First-principles data

We ran r²SCAN on Ti₃TlC (Pm-3m) and found that its unscreened plasma energy of free electrons is 2.35 eV, its lowest plasmon is 9.54 eV, its sunlight absorbed by an opaque piece is 50 %, its daylight through a 10 nm film is 19 % and its mean interband ε2 from 800 to 2500 nm is 23.
We ran r2SCAN+rVV10 shifted to the HSE06 gap on Li2PtBr6 (P-31m) and found that its onset of direct absorption at 1 per μm is 2.92 eV, its theoretical onset above band gap is 0.21 eV, its onset of direct absorption at 10 per μm is 3.05 eV, its direct absorption at 589 nm is 0.00 per μm and its efficiency of an ideal solar cell 0.5 μm thick by direct absorption is 5.3 %.
We ran r²SCAN on CuTa₄Se₈ (P6₃/mmc) and found that its resistivity times mean free path along worst axis is 181 ×10⁻¹⁶ Ω m².
When Li₃BiI₆ (C2) is calculated with r2SCAN shifted to the HSE06 gap with spin–orbit coupling, the refractive index at long wavelengths is 2.40, the electronic permittivity is 5.74, the refractive index at 589 nm is 2.78, the birefringence at long wavelengths is 0.056, the birefringence at 589 nm is 0.099 and the onset of direct absorption at 1 per μm is 2.48 eV.